First-principles data

Calculations on palladium boride (Pd₂B) [Pnnm] with the RPA on the bulk modulus (on r²SCAN's orbitals) yield a bulk modulus by the RPA of 192 GPa. With the RPA on the bulk modulus (on r²SCAN's orbitals), we obtain for hafnium nickel silicide (HfNiSi) [Pnma] a bulk modulus by the RPA of 182 GPa. Calculations on CdInSbTe [R3m] with the RPA on the bulk modulus (on r²SCAN's orbitals) yield a bulk modulus by the RPA of 50.5 GPa. With the RPA on the bulk modulus (on r²SCAN's orbitals), we obtain for Au₂TiAl intermetallic [Fm3̄m] a bulk modulus by the RPA of 148 GPa. With the RPA on the bulk modulus (on r²SCAN's orbitals), we obtain for lithium bismuth telluride (Li₈Bi₂Te) [Immm] a bulk modulus by the RPA of 28.3 GPa. Calculations on zirconium iridium nitride (Zr₃IrN) [Cmcm] with the RPA on the bulk modulus (on r²SCAN's orbitals) yield a bulk modulus by the RPA of 188 GPa. Calculations on gallium titanium oxide (Ga₂Ti₇O₆) [C2/m] with the RPA on the bulk modulus (on r²SCAN's orbitals) yield a bulk modulus by the RPA of 173 GPa. Calculations on Ba₅Sb₂O₂ [P4/mmm] with the RPA on the bulk modulus (on r²SCAN's orbitals) yield a bulk modulus by the RPA of 42.4 GPa.